DFT results

diamond cubic Si [Fd-3m], interstitial Sc, charge +2, spin 1/2, about C3v symmetry, nucleus: Si with 4 Si at 2.35 to 2.36 Å, 4.55 Å from the atom with the most spin, mean of 3 alike
functional: HSE06
remark: rough, as it's sensitive to the k-mesh; the isotropic part lacks core polarization
eigenvalue of A(²⁹Si) closest to zero: -9.52 MHz
²⁹Si A-tensor principal component of second-largest magnitude: -9.62 MHz
silicon-29 hyperfine interaction along the principal axis of strongest coupling: -10.6 MHz

β-Si3N4 [P63/m], C on Si's site, charge -1, spin 1/2, about C1 symmetry, nucleus: Si with 4 N at 1.73 to 1.75 Å, 2.71 Å from the atom with the most spin
functional: HSE06
remark: this charge is never the stable one; the isotropic part lacks core polarization
eigenvalue of A(²⁹Si) closest to zero: -20.7 MHz
²⁹Si A-tensor principal component of second-largest magnitude: -21.6 MHz
silicon-29 hyperfine interaction along the principal axis of strongest coupling: -28.2 MHz